At the GGA-PBEsol level, Be-alloyed rock-salt SrO containing 4 Be in place of Sr per 16 formula units (stress-free P1 structure, one SQS configuration, axes of the pseudocubic cell with a ≤ b ≤ c) (remark: the same calculation in PBEsol on the r2SCAN+rVV10 structure missed its lab check) shows an electronic contribution to the permittivity along a of 3.49, an ε^∞_bb of 3.55 and a high-frequency dielectric constant along c of 3.48.